DFT results

Within PBEsol on HSE06 geometries, the nitrogen–tantalum complex (N_O–Ta_Hf) in polar orthorhombic hafnium oxide (space group #29) (charge +1, spin 1/2, on the O site with 3 Hf at a mean 2.10 Å, about C1 symmetry, nucleus: O with 3 Hf at 2.03 to 2.15 Å, 2.84 Å from the atom with the most spin) (remark: the electron may be partly the host's own) is found to have an isotropic hyperfine parameter a for ¹⁷O of -6.12 MHz, an anisotropic part b of the ¹⁷O hyperfine interaction (A∥ = a_iso + 2b) of -3.74 MHz, a C_Q(¹⁷O) of 1.77 MHz and a Voronoi spin population of the atom of 0.022 electrons.